Formula & Symmetry & Theory & Result \\
\hline
In$_{2}$MnTlO$_{6}$ & P1 & r2SCAN+U & first-neighbor distance r(Mn–O) 1.94 Å; first-neighbor distance r(In–O) 2.11 Å; first-neighbor distance r(Tl–O) 2.12 Å \\
Ag$_{2}$Pd$_{2}$Mg$_{3}$ & C2/m & r2SCAN & first-neighbor distance r(Mg–Pd) 2.71 Å; first-neighbor distance r(Mg–Ag) 2.77 Å \\
BiY$_{2}$O$_{5}$ & P2$_{1}$/c & r2SCAN & first-neighbor distance r(Bi–O) 2.08 Å; first-neighbor distance r(Y–O) 2.17 Å \\
BeCsF$_{3}$ & Pnma & r2SCAN & first-neighbor distance r(Be–F) 1.51 Å; first-neighbor distance r(Cs–F) 2.97 Å \\
NpMgYO$_{6}$ & P$\bar{3}$1c & r2SCAN & first-neighbor distance r(Np–O) 2.01 Å; first-neighbor distance r(Mg–O) 2.08 Å; first-neighbor distance r(Y–O) 2.30 Å \\
SnUS$_{3}$ & Pnma & r2SCAN+rVV10 & first-neighbor distance r(Sn–S) 2.66 Å; first-neighbor distance r(U–S) 2.66 Å \\
Fe2Al5 & P63/mmc & r2SCAN & first-neighbor distance r(Fe–Al) 2.36 Å \\
Ag5IF4 & C2/m & r2SCAN & first-neighbor distance r(Ag–F) 2.20 Å; first-neighbor distance r(Ag–I) 2.87 Å \\
Sc3HfBi4 & Cmmm & r2SCAN+rVV10 & first-neighbor distance r(Hf–Bi) 2.97 Å; first-neighbor distance r(Sc–Bi) 2.98 Å \\
CuPdSr & Imma & r2SCAN & first-neighbor distance r(Cu–Cu) 2.64 Å; first-neighbor distance r(Pd–Cu) 2.74 Å; first-neighbor distance r(Sr–Pd) 3.15 Å \\
SrZnSnP$_{2}$O$_{8}$ & P$\bar{1}$ & r2SCAN & first-neighbor distance r(P–O) 1.51 Å; first-neighbor distance r(Zn–O) 1.92 Å; first-neighbor distance r(Sn–O) 2.09 Å; first-neighbor distance r(Sr–O) 2.49 Å \\
InZr$_{3}$N & C2/m & r2SCAN & first-neighbor distance r(Zr–N) 2.22 Å; first-neighbor distance r(In–In) 3.15 Å \\
Cl$_6$IrNiTl & #149 & r2SCAN+U+rVV10 & first-neighbor distance r(Ir–Cl) 2.35 Å; first-neighbor distance r(Ni–Cl) 2.41 Å; first-neighbor distance r(Tl–Cl) 3.14 Å \\
PmLaBr$_{5}$ & P2$_{1}$/m & r2SCAN+rVV10 & first-neighbor distance r(Pm–Br) 2.95 Å; first-neighbor distance r(La–Br) 3.04 Å \\
Eu$_{2}$AsI & R$\bar{3}$m & r2SCAN+rVV10 & first-neighbor distance r(Eu–As) 3.00 Å; first-neighbor distance r(Eu–I) 3.40 Å \\
Bi3TaO7 & C2221 & r2SCAN & first-neighbor distance r(Ta–O) 1.92 Å; first-neighbor distance r(Bi–O) 2.22 Å \\